Relaxed structures from a DFT study of these cases:
- H2O adsorbed on a full inhibitor layer of trimethoxy(propyl)silane (bound by Si(nPr)(OMe)3 + H* → SiC5H13O2* + CH4O; 2.0 per nm²) on amorphous WO3 with 4.1 OH per nm² (a model of tungsten's native oxide)
- the reaction C5H13O2Si* + H2O → C5H14O3Si + H* at a full inhibitor layer of trimethoxy(propyl)silane (bound by Si(nPr)(OMe)3 + H* → SiC5H13O2* + CH4O; 2.0 per nm²) on amorphous WO3 with 4.1 OH per nm² (a model of tungsten's native oxide)
- the reaction C5H13O3Si* + H2O → C5H14O3Si + OH* at a full inhibitor layer of trimethoxy(propyl)silane (bound by Si(nPr)(OMe)3 + H* → SiC5H13O2* + CH4O; 2.0 per nm²) on amorphous WO3 with 4.1 OH per nm² (a model of tungsten's native oxide)

They can include metastable forms and reference structures, such as a clean host or a free molecule. Learned potentials proposed many of the starting structures, and made any amorphous part.

A slab (C15H44O82Si3W24), relaxed in r2SCAN+rVV10 with the first 41 atoms held:
168
Lattice="13 0 0 -6.5 11.2583 0 0 0 32.5" pbc="T T F"
O 9.265 6.312 6
O 4.03 7.802 6.834
O 5.083 1.396 6.901
O 6.802 7.093 6.996
W 8.525 6.497 7.505
O 9.619 2.319 7.848
W 5.19 7.299 7.954
O -4.59 11.031 8.09
O 8.461 4.839 8.161
O -3.351 7.589 8.39
W 5.209 1.922 8.495
O -0.436 8.037 8.541
O 4.078 3.421 8.591
O 6.772 2.964 8.651
O 0 2.267 8.779
O 4.562 5.848 8.786
O 1.914 5.646 9.039
W 8.707 3.062 9.056
O 5.324 8.605 9.173
O 6.236 0.538 9.312
O -2.498 9.727 9.434
O 3.776 1.086 9.534
O 7.17 6.813 9.628
W -1.751 8.041 9.59
W 3.143 4.679 9.686
W -3.952 10.958 9.659
O -5.116 9.355 10.006
O -2.032 6.262 10.066
O 8.383 1.628 10.191
O 9.856 3.882 10.182
O 2.038 3.284 10.321
W 0.402 2.379 10.408
O 1.269 0.734 10.642
W 6.707 8.163 10.662
O -0.513 4.042 10.75
W 7.045 0.512 11.014
O 11.819 1.503 11.228
O 2.555 7.682 11.188
O 1.342 10.29 11.179
O 3.686 5.254 11.291
O -0.996 8.367 11.286
O 5.668 9.828 11.299
W -1.931 4.947 11.438
O 5.263 7.307 11.619
O 5.38 0.174 11.762
O -3.475 10.328 11.754
O 9.246 5.739 11.976
O 7.741 7.905 12.21
W 5.101 11.234 12.195
O -0.996 6.106 12.424
W 3.582 7.041 12.377
O 7.304 1.609 12.564
O 3.192 1.563 12.693
O 0.584 2.676 12.743
O 3.44 11.004 12.716
O 10.595 3.744 12.784
W 3.882 0.037 12.961
W -0.661 8.185 13.169
W 8.794 6.808 13.337
O -2.7 7.737 13.303
O 1.049 8.801 13.3
O 2.239 6.14 13.515
O 3.632 8.489 13.548
O 6.099 11.24 13.633
O -1.326 9.696 13.745
O 4.568 5.819 13.925
O 7.213 5.894 13.934
O 5.311 0.946 14.234
O 2.601 3.578 14.222
O 6.185 3.487 14.292
W 6.844 1.818 14.397
W 0.764 3.19 14.407
W 2.453 9.806 14.4
O 7.949 0.025 14.508
O 9.688 5.457 14.535
O -3.729 10.697 14.499
O 8.711 2.843 14.577
O -0.726 4.226 14.61
W 10.242 3.715 14.694
O -0.507 7.172 14.729
O 11.079 1.885 14.761
H -0.707 6.218 14.762
W 3.073 5.27 14.978
O 8.336 8.039 14.979
W 6.17 5.241 15.307
O 4.019 10.542 15.288
O 0.555 1.756 15.442
W 11.869 0.495 15.659
W -4.561 9.657 15.734
O 1.937 8.951 15.803
O 1.38 4.55 15.909
O 4.474 4.527 15.97
O 6.841 10.533 16.025
O 5.855 6.895 16.139
H 2.44 7.533 16.101
O 2.856 6.63 16.198
O 6.916 1.738 16.257
H 4.171 1.765 16.32
H 0.683 5.042 16.414
O 10.492 3.882 16.542
O 7.296 4.663 16.452
H -0.197 10.036 16.897
H 0.388 7.374 17.037
O -3.45 9.665 17.033
O -0.67 5.631 17.199
O 11.524 0.909 17.278
C 3.939 1.729 17.387
H 3.436 0.786 17.612
H 3.272 2.562 17.621
Si 5.763 7.629 17.594
O 4.521 8.668 17.589
C -0.306 6.912 17.733
O 7.16 8.546 17.673
Si -1.926 4.738 17.826
H -1.185 7.554 17.819
Si 6.679 1.589 17.886
H 0.219 2.803 17.925
H -3.368 6.693 17.933
C -0.143 10.189 17.979
O 5.105 1.853 18.186
H 2.725 9.441 18.152
O 7.143 0.073 18.304
H 5.037 4.52 18.37
H 0.34 9.322 18.428
H -1.157 10.285 18.378
H 3.73 5.662 18.518
C 3.458 8.733 18.535
H 8.858 5.298 18.637
C -3.19 5.835 18.596
H 6.391 10.281 18.557
H 8.727 2.65 18.691
H 7.359 3.752 18.681
H 0.169 6.799 18.712
H 2.98 7.756 18.654
C 7.129 9.504 18.761
H -4.878 9.936 18.849
H 10.494 0.716 18.912
C 7.662 2.732 18.934
C -0.087 3.084 18.936
O -1.357 3.726 18.953
C 4.658 5.329 18.996
C 5.694 6.465 19.036
H 6.693 6.046 19.196
H 9.095 0.243 19.273
H 0.671 3.746 19.366
H -0.159 2.18 19.539
H 3.815 9.098 19.499
O 9.945 0.472 19.669
H 6.881 9 19.697
H 5.499 7.096 19.915
H -3.655 8.276 19.894
C -2.78 6.306 20.002
H -1.752 6.68 19.998
H 3.711 3.908 20.341
C 7.447 2.471 20.432
C 4.354 4.79 20.387
C -3.692 7.397 20.54
H 8.271 7.057 20.581
H 7.746 1.45 20.675
H 6.381 2.548 20.666
H -2.777 5.446 20.674
H 5.274 4.504 20.901
H 3.856 5.546 21.001
H 9.314 3.325 21.082
H 7.968 4.475 21.081
C 8.248 3.438 21.291
H -3.4 7.703 21.547
H 8.089 3.258 22.357

A slab (C15H44O82Si3W24), relaxed in r2SCAN+rVV10 with the first 41 atoms held:
168
Lattice="13 0 0 -6.5 11.2583 0 0 0 32.5" pbc="T T F"
O 9.265 6.312 6
O 4.03 7.802 6.834
O 5.083 1.396 6.901
O 6.802 7.093 6.996
W 8.525 6.497 7.505
O 9.619 2.319 7.848
W 5.19 7.299 7.954
O -4.59 11.031 8.09
O 8.461 4.839 8.161
O -3.351 7.589 8.39
W 5.209 1.922 8.495
O -0.436 8.037 8.541
O 4.078 3.421 8.591
O 6.772 2.964 8.651
O 0 2.267 8.779
O 4.562 5.848 8.786
O 1.914 5.646 9.039
W 8.707 3.062 9.056
O 5.324 8.605 9.173
O 6.236 0.538 9.312
O -2.498 9.727 9.434
O 3.776 1.086 9.534
O 7.17 6.813 9.628
W -1.751 8.041 9.59
W 3.143 4.679 9.686
W -3.952 10.958 9.659
O -5.116 9.355 10.006
O -2.032 6.262 10.066
O 8.383 1.628 10.191
O 9.856 3.882 10.182
O 2.038 3.284 10.321
W 0.402 2.379 10.408
O 1.269 0.734 10.642
W 6.707 8.163 10.662
O -0.513 4.042 10.75
W 7.045 0.512 11.014
O 11.819 1.503 11.228
O 2.555 7.682 11.188
O 1.342 10.29 11.179
O 3.686 5.254 11.291
O -0.996 8.367 11.286
O 5.673 9.826 11.301
W -1.932 4.946 11.439
O 5.26 7.306 11.619
O -3.473 10.33 11.744
O 5.383 0.172 11.763
O 9.245 5.732 11.986
O 7.734 7.897 12.216
W 5.102 11.234 12.192
O -0.998 6.105 12.425
W 3.581 7.04 12.377
O 7.294 1.629 12.555
O 3.19 1.569 12.678
O 0.594 2.685 12.747
O 3.441 11.001 12.703
O 10.601 3.738 12.784
W 3.875 0.043 12.956
W -0.671 8.186 13.169
W 8.794 6.808 13.345
O -2.702 7.74 13.287
O 1.045 8.788 13.299
O 2.243 6.133 13.514
O 3.628 8.487 13.55
O 6.093 11.247 13.636
O -1.328 9.701 13.743
O 4.575 5.829 13.945
O 7.228 5.894 13.975
O 5.296 0.96 14.232
O 6.184 3.497 14.326
O 2.613 3.581 14.251
W 6.836 1.819 14.387
W 0.772 3.196 14.412
W 2.438 9.799 14.394
O 7.938 0.018 14.465
O 9.706 5.462 14.539
O -3.75 10.699 14.471
O 8.709 2.856 14.57
O -0.726 4.223 14.613
W 10.247 3.716 14.69
O -0.522 7.175 14.733
O 11.071 1.883 14.778
H -0.728 6.222 14.764
W 3.076 5.286 14.991
O -4.621 8.038 14.991
W 6.17 5.244 15.342
O 4.006 10.549 15.275
O 0.549 1.761 15.442
W 11.864 0.484 15.656
W -4.546 9.664 15.739
O 1.919 8.969 15.811
O 1.369 4.581 15.905
O 4.468 4.546 15.999
O 6.846 10.53 16.01
H 2.429 7.554 16.115
O 6.956 1.683 16.23
O 2.86 6.656 16.201
O 5.867 6.916 16.154
H 0.672 5.083 16.394
O 10.493 3.875 16.546
O 7.273 4.665 16.508
H 4.341 1.726 16.703
H -0.416 9.931 16.891
O -3.404 9.751 17.009
H 0.321 7.418 17.088
O -0.709 5.655 17.196
O 11.534 0.88 17.286
O 4.655 8.823 17.517
Si 5.823 7.706 17.58
O 7.291 8.529 17.629
C -0.4 6.941 17.746
C 4.254 1.866 17.785
H 0.317 2.703 17.838
Si -1.901 4.695 17.835
H -1.297 7.562 17.78
Si 6.959 1.48 17.873
H 3.651 2.757 17.965
H 8.573 3.221 17.995
C -0.296 10.145 17.958
H -3.461 6.556 18.101
H 3.041 9.945 18.079
H 3.751 0.996 18.215
O 0.671 11.156 18.177
H 4.896 4.733 18.319
O 5.526 2.053 18.398
H -1.269 10.417 18.375
H 0.062 9.248 18.461
C 3.685 9.173 18.501
H 6.926 10.388 18.515
H 9.238 1.701 18.563
C 8.37 2.366 18.641
C -3.194 5.684 18.713
H 3.665 5.928 18.652
C 0.142 3.214 18.788
H 8.895 5.08 18.755
H 0.022 6.842 18.75
H 3.067 8.307 18.76
C 7.372 9.424 18.768
O -1.211 3.667 18.893
H 0.836 4.055 18.875
C 4.606 5.511 19.027
H -4.579 9.549 19.02
C 5.7 6.589 19.055
H 11.37 0.811 19.173
H 6.677 6.116 19.208
H 4.159 9.568 19.402
H 0.319 2.509 19.599
H 6.842 9.003 19.623
H 5.545 7.231 19.934
O 11.32 0.833 20.14
C 8.175 2.808 20.096
H 7.371 3.551 20.141
C -2.793 6.114 20.135
H -1.993 6.859 20.087
H 11.139 1.762 20.315
H 9.083 3.319 20.438
H 3.636 4.087 20.351
C 4.384 4.882 20.396
H 8.595 7.536 20.414
H -2.375 5.257 20.669
H 6.91 1.184 20.785
H 5.308 4.439 20.775
C 9.037 6.681 20.927
H 8.64 0.891 20.986
C 7.861 1.655 21.043
H 4.046 5.625 21.123
H 8.255 5.928 21.053
H -3.649 7.009 21.92
H 7.794 2.001 22.076

A slab (C15H42O81Si3W24), relaxed in r2SCAN+rVV10 with the first 41 atoms held:
165
Lattice="13 0 0 -6.5 11.2583 0 0 0 32.5" pbc="T T F"
O 9.265 6.312 6
O 4.03 7.802 6.834
O 5.083 1.396 6.901
O 6.802 7.093 6.996
W 8.525 6.497 7.505
O 9.619 2.319 7.848
W 5.19 7.299 7.954
O -4.59 11.031 8.09
O 8.461 4.839 8.161
O -3.351 7.589 8.39
W 5.209 1.922 8.495
O -0.436 8.037 8.541
O 4.078 3.421 8.591
O 6.772 2.964 8.651
O 0 2.267 8.779
O 4.562 5.848 8.786
O 1.914 5.646 9.039
W 8.707 3.062 9.056
O 5.324 8.605 9.173
O 6.236 0.538 9.312
O -2.498 9.727 9.434
O 3.776 1.086 9.534
O 7.17 6.813 9.628
W -1.751 8.041 9.59
W 3.143 4.679 9.686
W -3.952 10.958 9.659
O -5.116 9.355 10.006
O -2.032 6.262 10.066
O 8.383 1.628 10.191
O 9.856 3.882 10.182
O 2.038 3.284 10.321
W 0.402 2.379 10.408
O 1.269 0.734 10.642
W 6.707 8.163 10.662
O -0.513 4.042 10.75
W 7.045 0.512 11.014
O 11.819 1.503 11.228
O 2.555 7.682 11.188
O 1.342 10.29 11.179
O 3.686 5.254 11.291
O -0.996 8.367 11.286
O 5.668 9.828 11.296
W -1.93 4.949 11.439
O 5.261 7.306 11.619
O 5.381 0.179 11.758
O -3.479 10.341 11.758
O 9.241 5.733 11.991
O 7.735 7.896 12.214
W 5.099 11.232 12.194
O -1.003 6.107 12.434
W 3.58 7.039 12.377
O 3.205 1.598 12.643
O 7.297 1.627 12.551
O 3.439 10.998 12.709
O 0.587 2.672 12.752
O 10.601 3.74 12.779
W 3.881 0.073 12.947
W -0.678 8.19 13.174
W 8.786 6.805 13.349
O -2.708 7.736 13.309
O 1.037 8.788 13.294
O 2.235 6.122 13.505
O 3.624 8.483 13.547
O 6.096 11.23 13.634
O -1.338 9.712 13.727
O 4.564 5.819 13.944
O 7.221 5.912 13.999
O 5.296 0.978 14.231
O 6.182 3.514 14.307
O 2.598 3.56 14.256
W 6.838 1.843 14.38
W 0.761 3.173 14.42
W 2.431 9.8 14.39
O 7.921 0.012 14.476
O 8.708 2.854 14.545
O 9.701 5.458 14.547
O -3.728 10.769 14.496
O -0.736 4.202 14.621
W 10.244 3.713 14.686
O 11.063 1.873 14.761
H -0.773 6.278 14.847
O -0.522 7.214 14.761
W 3.06 5.273 14.98
O -4.654 8.069 14.976
O 3.987 10.547 15.283
O 0.546 1.729 15.444
W 6.151 5.251 15.357
W 11.844 0.482 15.659
W -4.577 9.703 15.695
O 1.93 8.942 15.796
O 1.353 4.56 15.907
O 4.454 4.529 15.997
O 6.791 10.47 16.023
H 2.437 7.548 16.105
O 6.975 1.736 16.223
O 2.831 6.63 16.193
O 5.808 6.905 16.174
H 0.653 5.067 16.382
H -1.144 10.802 16.448
O 10.483 3.844 16.541
O 7.249 4.651 16.517
H -0.228 9.308 16.661
H 4.345 1.964 16.817
O -3.553 9.725 17.058
O -0.755 5.654 17.215
C -0.614 10.184 17.18
O 11.528 0.889 17.283
H 0.52 7.241 17.467
O 4.479 8.73 17.516
Si 5.677 7.647 17.627
Si 6.978 1.251 17.805
H 0.22 2.693 17.843
Si -1.947 4.675 17.839
O 7.13 8.437 17.788
O 0.476 10.88 17.785
C 4.324 1.836 17.904
H -1.326 9.876 17.946
C -0.286 6.753 18.012
H 3.847 0.882 18.143
H 9.352 1.597 18.124
H -3.503 6.536 18.114
H 3.911 5.177 18.212
H -1.089 7.473 18.172
H 2.673 9.416 18.2
H 3.736 2.65 18.33
O 5.633 1.897 18.463
C 3.705 9.332 18.545
H 6.753 10.341 18.548
H 8.783 5.018 18.557
C 8.464 1.802 18.734
C 9.697 5.611 18.672
H 4.085 10.336 18.749
H 8.422 2.89 18.848
C 0.037 3.126 18.828
O -1.266 3.687 18.93
H 6.276 5.687 18.878
C 7.19 9.389 18.862
H 0.798 3.887 19.03
H 0.09 6.4 18.978
C 5.478 6.429 19.01
C 4.13 5.709 19.14
H -4.765 9.535 19.127
H 3.325 6.441 19.263
H 3.732 8.745 19.469
H 0.119 2.334 19.574
H 6.648 9.025 19.74
H 8.557 0.041 19.98
H 5.714 6.932 19.957
C 8.609 1.127 20.105
H 10.769 1.222 20.178
H 4.889 3.955 20.158
C -3.052 5.913 20.156
C 4.128 4.727 20.305
H -2.219 6.615 20.258
H 8.369 7.383 20.347
H 3.161 4.228 20.41
H 7.759 1.398 20.739
H -2.734 4.998 20.663
C 9.913 1.5 20.798
H 7.898 5.756 20.833
C 8.717 6.479 20.85
H 9.978 2.578 20.959
H 4.343 5.236 21.248
H 10.009 1.003 21.766
H 8.924 6.728 21.893

A slab (C10H30O79Si2W24), relaxed in r2SCAN+rVV10 with the first 41 atoms held:
145
Lattice="13 0 0 -6.5 11.2583 0 0 0 32.5" pbc="T T F"
O 9.265 6.312 6
O 4.03 7.802 6.834
O 5.083 1.396 6.901
O 6.802 7.093 6.996
W 8.525 6.497 7.505
O 9.619 2.319 7.848
W 5.19 7.299 7.954
O -4.59 11.031 8.09
O 8.461 4.839 8.161
O -3.351 7.589 8.39
W 5.209 1.922 8.495
O -0.436 8.037 8.541
O 4.078 3.421 8.591
O 6.772 2.964 8.651
O 0 2.267 8.779
O 4.562 5.848 8.786
O 1.914 5.646 9.039
W 8.707 3.062 9.056
O 5.324 8.605 9.173
O 6.236 0.538 9.312
O -2.498 9.727 9.434
O 3.776 1.086 9.534
O 7.17 6.813 9.628
W -1.751 8.041 9.59
W 3.143 4.679 9.686
W -3.952 10.958 9.659
O -5.116 9.355 10.006
O -2.032 6.262 10.066
O 8.383 1.628 10.191
O 9.856 3.882 10.182
O 2.038 3.284 10.321
W 0.402 2.379 10.408
O 1.269 0.734 10.642
W 6.707 8.163 10.662
O -0.513 4.042 10.75
W 7.045 0.512 11.014
O 11.819 1.503 11.228
O 2.555 7.682 11.188
O 1.342 10.29 11.179
O 3.686 5.254 11.291
O -0.996 8.367 11.286
O 5.672 9.826 11.303
W -1.932 4.946 11.438
O 5.257 7.306 11.621
O -3.484 10.338 11.747
O 5.382 0.168 11.766
O 9.241 5.727 11.989
O 7.726 7.882 12.217
W 5.099 11.233 12.196
O -1 6.107 12.427
W 3.58 7.041 12.377
O 7.294 1.632 12.546
O 3.22 1.582 12.685
O 3.439 10.993 12.711
O 0.591 2.683 12.761
O 10.608 3.736 12.775
W 3.88 0.041 12.953
W -0.67 8.181 13.168
O -2.71 7.735 13.29
O 1.041 8.785 13.3
W 8.793 6.799 13.352
O 2.245 6.119 13.512
O 3.614 8.475 13.56
O 6.091 11.241 13.638
O -1.34 9.695 13.728
O 4.572 5.81 13.961
O 7.226 5.87 13.995
O 5.3 0.917 14.282
O 6.144 3.474 14.321
O 2.593 3.57 14.295
W 6.817 1.808 14.38
W 0.753 3.188 14.428
W 2.431 9.802 14.407
O 7.924 0.019 14.475
O 8.692 2.879 14.508
O 9.711 5.464 14.542
O -3.754 10.715 14.469
O -0.749 4.206 14.623
W 10.235 3.706 14.681
O -0.525 7.183 14.738
O 11.046 1.869 14.78
H -0.797 6.251 14.809
W 3.051 5.286 15.003
O 8.353 8.04 14.982
W 6.141 5.228 15.336
O 3.993 10.534 15.286
O 0.529 1.751 15.455
W 11.85 0.48 15.672
W -4.558 9.673 15.717
O 1.896 8.969 15.817
O 1.322 4.615 15.904
O 4.438 4.547 16.019
O 6.824 10.5 16.03
H 2.39 7.553 16.12
O 7.071 1.778 16.242
O 2.842 6.663 16.202
O 5.875 6.885 16.174
H 0.629 5.144 16.358
O 10.445 3.84 16.541
O 7.207 4.555 16.508
H 7.371 2.612 16.65
O -3.453 9.727 17.015
H 0.109 7.545 17.143
O -0.871 5.744 17.173
O 11.52 0.875 17.294
O 4.607 8.771 17.518
Si 5.781 7.664 17.606
O 7.245 8.461 17.707
Si -1.971 4.688 17.827
C -0.597 7.018 17.781
H -1.51 7.615 17.848
H 0.25 2.615 17.876
H 9.236 6.325 18.138
H 4.035 5.223 18.219
H 2.715 8.8 18.334
C 3.705 9.223 18.516
H 3.645 10.31 18.456
H 6.887 10.34 18.54
H 0.839 4.057 18.737
C 9.637 5.494 18.733
C 0.122 3.231 18.768
H 8.829 4.753 18.768
H -0.168 6.884 18.778
C 7.331 9.381 18.817
O -1.209 3.719 18.877
H 6.405 5.737 18.901
C 5.603 6.478 19.019
C 4.252 5.761 19.143
H -4.619 9.511 19.062
H 3.449 6.495 19.26
H 4.035 8.941 19.521
H 0.324 2.618 19.646
H 6.803 8.983 19.687
H 5.827 6.993 19.96
H -2.266 6.748 20.119
H 5 4.017 20.187
C -3.016 5.952 20.156
C 4.234 4.785 20.313
H 3.268 4.282 20.4
H 8.298 7.285 20.407
H -2.551 5.123 20.697
C 8.767 6.447 20.925
H 8.019 5.657 21.021
H 4.431 5.299 21.258
H 9.037 6.78 21.93

A molecule (C5H14O3Si), relaxed in r2SCAN+rVV10:
23
C5H14O3Si
Si -0.452 0.736 -0.302
C 2.467 -1.051 2.162
C 1.842 -0.326 0.977
C 0.329 -0.134 1.13
H 3.545 -1.175 2.036
H 2.3 -0.496 3.088
H 2.028 -2.043 2.288
H 2.319 0.651 0.852
H 2.051 -0.882 0.057
H -0.163 -1.105 1.267
H 0.112 0.435 2.041
C -0.507 -1.358 -1.97
O -0.139 -0.008 -1.733
H -1.574 -1.519 -1.785
H -0.293 -1.592 -3.012
H 0.065 -2.042 -1.334
C -2.968 1.48 -0.828
O -2.053 0.785 0.008
H -3.974 1.301 -0.45
H -2.769 2.554 -0.816
H -2.912 1.124 -1.862
O 0.13 2.253 -0.502
H 0.619 2.413 -1.311

A slab (C15H44O82Si3W24), relaxed in r2SCAN+rVV10 with the first 41 atoms held:
168
Lattice="13 0 0 -6.5 11.2583 0 0 0 32.5" pbc="T T F"
O 9.265 6.312 6
O 4.03 7.802 6.834
O 5.083 1.396 6.901
O 6.802 7.093 6.996
W 8.525 6.497 7.505
O 9.619 2.319 7.848
W 5.19 7.299 7.954
O -4.59 11.031 8.09
O 8.461 4.839 8.161
O -3.351 7.589 8.39
W 5.209 1.922 8.495
O -0.436 8.037 8.541
O 4.078 3.421 8.591
O 6.772 2.964 8.651
O 0 2.267 8.779
O 4.562 5.848 8.786
O 1.914 5.646 9.039
W 8.707 3.062 9.056
O 5.324 8.605 9.173
O 6.236 0.538 9.312
O -2.498 9.727 9.434
O 3.776 1.086 9.534
O 7.17 6.813 9.628
W -1.751 8.041 9.59
W 3.143 4.679 9.686
W -3.952 10.958 9.659
O -5.116 9.355 10.006
O -2.032 6.262 10.066
O 8.383 1.628 10.191
O 9.856 3.882 10.182
O 2.038 3.284 10.321
W 0.402 2.379 10.408
O 1.269 0.734 10.642
W 6.707 8.163 10.662
O -0.513 4.042 10.75
W 7.045 0.512 11.014
O 11.819 1.503 11.228
O 2.555 7.682 11.188
O 1.342 10.29 11.179
O 3.686 5.254 11.291
O -0.996 8.367 11.286
O 5.665 9.828 11.289
W -1.93 4.949 11.436
O 5.262 7.306 11.618
O 5.383 0.173 11.765
O -3.476 10.332 11.761
O 9.242 5.729 11.991
O 7.735 7.894 12.214
W 5.099 11.232 12.188
O -0.999 6.109 12.426
W 3.58 7.041 12.379
O 7.299 1.626 12.552
O 3.197 1.577 12.667
O 0.577 2.665 12.732
O 3.438 11.004 12.706
O 10.612 3.741 12.781
W 3.884 0.054 12.958
W -0.675 8.182 13.173
W 8.787 6.803 13.348
O -2.708 7.737 13.304
O 1.041 8.788 13.293
O 2.237 6.143 13.513
O 3.634 8.494 13.542
O 6.102 11.225 13.625
O -1.329 9.699 13.744
O 4.568 5.823 13.946
O 7.225 5.906 13.999
O 5.302 0.971 14.24
O 2.591 3.592 14.181
O 6.19 3.511 14.303
W 6.841 1.838 14.384
W 0.769 3.179 14.395
W 2.433 9.801 14.383
O 7.923 0.012 14.474
O 9.708 5.457 14.545
O -3.716 10.738 14.509
O 8.726 2.852 14.551
O -0.701 4.237 14.609
O 11.102 1.891 14.738
W 10.256 3.715 14.684
O -0.518 7.18 14.744
H -0.684 6.218 14.772
W 3.064 5.269 14.979
O 8.346 8.054 14.982
O 3.991 10.566 15.279
O 0.582 1.726 15.418
W 6.156 5.244 15.358
W 11.862 0.484 15.638
W -4.57 9.681 15.714
O 1.937 8.949 15.796
O 1.412 4.488 15.942
O 4.456 4.515 15.987
O 6.802 10.481 16.009
H 2.441 7.547 16.106
O 6.99 1.745 16.224
O 2.815 6.622 16.19
O 5.814 6.893 16.183
O 10.515 3.847 16.536
O 7.258 4.643 16.513
H 0.738 4.977 16.476
H -0.202 9.474 16.64
H -1.206 10.925 16.585
H 4.272 1.98 16.998
O -3.528 9.682 17.064
H 0.418 7.357 17.174
C -0.619 10.279 17.244
O 11.561 0.907 17.265
O -0.617 5.595 17.288
H 1.488 1.858 17.414
O 4.447 8.71 17.49
Si 5.671 7.658 17.623
Si 7.016 1.349 17.833
Si -1.899 4.683 17.82
C -0.288 6.875 17.845
O 7.102 8.493 17.775
H -3.307 6.676 17.921
H -1.177 7.501 17.92
O 0.447 10.98 17.884
H -1.288 9.868 17.999
H 9.415 1.641 18.106
C 4.371 1.904 18.087
H 3.96 5.153 18.223
H 2.607 9.229 18.241
H 0.272 1.655 18.276
O 1.238 1.663 18.324
H 3.987 0.936 18.419
H 8.827 5.259 18.434
O 5.725 2.086 18.495
H 3.769 2.688 18.544
C -3.211 5.771 18.537
C 3.661 9.31 18.511
H 6.398 10.304 18.551
H 3.916 10.37 18.587
C 8.537 1.877 18.718
H 8.524 2.967 18.823
H 0.168 6.759 18.832
C 7.082 9.495 18.815
O -1.323 3.568 18.853
H 6.28 5.727 18.942
H -4.915 9.9 18.913
C 5.472 6.465 19.028
C 4.125 5.738 19.13
H 3.309 6.467 19.17
H 0.58 4.207 19.398
H 3.824 8.835 19.484
H 6.779 9.05 19.767
C -0.345 3.843 19.852
H -3.851 8.11 19.942
H 8.589 0.122 19.976
C -2.964 6.146 20.006
H 5.666 7.001 19.967
C 8.668 1.207 20.095
H -1.948 6.534 20.138
H 10.83 1.25 20.173
H 4.854 4.064 20.293
C 4.067 4.82 20.345
H -0.122 2.911 20.369
H 3.108 4.299 20.408
H 8.025 6.834 20.403
C -3.948 7.187 20.516
H -0.714 4.571 20.579
H -3.023 5.241 20.619
H 7.824 1.502 20.727
C 9.98 1.546 20.792
H 10.067 2.623 20.958
H 4.203 5.385 21.271
H -3.78 7.419 21.569
H 10.059 1.044 21.759
